DFT results

Within DFT-PBEsol, Al3 Cr1 (space group I4/mmm, #139) is found to have a near-Fermi-level density of states (DOS, window half-width ≈ 0.4 eV) of 0.464 states/eV per atom, a G_Hill of 89.17 GPa, an aggregate Young's modulus Y (VRH) of 213.2 GPa, a maximum site-projected spin moment of 1.798 μ_B, a Poisson's ratio (Voigt–Reuss–Hill average) of 0.196 and a longitudinal wave velocity of the polycrystalline aggregate of 7.769 km s⁻¹.
Nb2 P7 Si1 Ta2 (space group P1, #1) was studied in PET-OMat-S (machine-learned potential) (remark: without LO-TO splitting), where its top zone-centre optical mode equals 383 cm-1.
ordered CdMnS0.5Se1.5 (space group P1, #1) (+2.4% uniaxial strain along [001]) was studied in PBEsol+SOC, where its maximum site-projected spin moment equals 4.223 μ_B and its largest single-atom μ_orb (magnitude) equals 0.011 μ_B.
Cd1 Cl6 Sn1 (space group R-3, #148) was studied in DFT-PBEsol, where its electron effective mass m* equals 0.45 m_e.